Computed values

DFT-r2SCAN predicts that Br substituting for O (Br_O) in paratellurite (O2Te) (1 in every 16 substituted) (remark: doubtful) has an energy of substitution of 2.98 eV.
DD-r²SCANH+SOC gives GeSi4C5 in C2 a calculated largest energy gap near the Fermi level of 1.522 eV and a calculated E_gap (HOMO-LUMO) of 1.522 eV.
r²SCAN+SOC gives the (0001) surface of Pd3AuSn2Sb6 in R-3 (3.8 Å film) a N(E) within ~0.2 eV of E_F of 0.381 states/eV per atom.
DFT-HSE06 gives a (110) slab of AlCoFe4 (thickness ≈ 8 Å, Sn substituted for the outermost Al) (remark: doubtful: the cells may be in different spin or electronic states, so their differences needn't come from the stated change) a vacuum work function of 4.52 eV.
DFT-PBEsol predicts that AlGa3S2Se3 in #8 has a N(E) within ~0.4 eV of E_F of 0.208 states/eV per atom and an Al4Se3S2–Ga4Se3S2 mixing energy (C2/m endmembers as reference) of -29.65 meV/atom.
DFT-r2SCAN predicts that NdNi2Sb2 in P4/nmm has a volume per atom of 19.9 Å^3/atom.
PBEsol+DMFT predicts that a neutral Co vacancy in SmCoSb2 in P4/nmm (32-atom cell) has a largest paramagnetic-state d-shell local moment at long times of 0.595 μ_B and a maximum short-time (τ = 0) d-shell moment of 1.465 μ_B.
AM05 gives Pb substituting for Al (Pb_Al) (site 4 of 4) in Al5Mn in #11 (1 in every 30 substituted) (remark: doubtful: it includes the strain energy of another functional's geometry) an energy of substitution of 1.16 eV.